Compound  System  Theory  Remark  Isotropic Zn-67 hyperfine coupling of the atom with the most spin (charge state +2) [MHz]
carbon substituting for oxygen together with added hydrogen near the amorphous Al2O3/amorphous In3GaZn2O8 interface  within non-crystalline In3GaZn2O8, 2.3 Å from interface no. 1  hybrid DFT (HSE06)  one site in one model; its depth differs with its charge; this method missed its lab check  243.0